| formula | symmetry | case | method | result |
|---|---|---|---|---|
| Zr3NbN3 | Cmcm | (001) surface, 9.2 Å film | WC | electron work function 3.03 eV |
| RbSb | P212121 | Pb substituting for Sb (7-fold site), 1 in 16 | r2SCAN+rVV10 | M<sub>tot</sub> per cell 1 μ_B; max. atomic spin moment m<sub>s</sub> 0.258 μ_B |
| Mg2Zn6S7Se | Cm | neutral Mg vacancy (site 2 of 2), 32-atom cell, from the pure elements | PBEsol | defect formation energy 5.45 eV |
| D022 TiAl<sub>3</sub> | #139 | Co incorporated on the Al sublattice (site 1 of 2), 1 in 27 | HSE06 | electronic density of states near the Fermi level (within about 0.4 eV) 0.371 states/eV per atom; spin polarisation near the Fermi level -0.54 %; M<sub>tot</sub> per cell 3.279 μ_B; max. atomic spin moment m<sub>s</sub> 2.411 μ_B |